ZrO2 [P21/c], S migration by the vacancy mechanism, monoclinic, on O's site, paired with a vacancy of O, charge +2
functional: DFT-r2SCAN
migration barrier within the (1 0 0) plane: 2.34 eV
upper-bound migration barrier for 3D percolation: 2.42 eV